First-principles data

Compound & System & Functional & Remark & Result \\
\hline
Si(111), with one H on each top Si atom & etch step (*Si)2SiBr2 → the surface without it + SiBr2(g) (SiBr2 leaving; once the site has reacted with 1 HBr), 1.15 nm² cell & transition-state theory on HSE06-D3(BJ)//r²SCAN+rVV10 & r2SCAN+rVV10 missed its lab check on barriers; the products lie above the transition state; the saddle may be that of another motion & log10 of the rate constant of crossing the barrier in s⁻¹ (25 °C) -31.9; log10 of the rate constant of crossing the barrier in s⁻¹ (250 °C) -11.9; log10 of the rate constant of crossing the barrier in s⁻¹ (600 °C) -1.2 \\
hydroxylated α-Al$_{2}$O$_{3}$(0001) with 15.3 bridging OH per nm² & reaction O-AlMe(OiPr)* + N2O → O-Al(OMe)(OiPr)* + N2 (oxidant's insertion; following O-H* + AlMe2(OiPr) → O-AlMe(OiPr)* + CH4; the grafted Al is bonded to one O and one OH of the surface), periodic cell with a 1.37 nm² cross section & transition-state theory on r²SCAN+rVV10 & not checked against measurements & log10 of the rate constant of crossing the barrier in s⁻¹ (from the adsorbed state, 300 °C) -0.6; log10 of the rate constant of crossing the barrier in s⁻¹ (from the adsorbed state, 400 °C) 1.2 \\